First-principles data

DFT (PBEsol) predicts that Er-doped, O-deficient anatase TiO2 (2 Er_Ti + 1 V_O in 8 f.u.) (lowest arrangement found, stress-free, space group P1, the ideal anatase cell's axes a ≤ b) (remark: not checked against measurements; the anatase cell is probably only metastable) has a largest deviation of a cell angle from 90° of 15.8 degrees.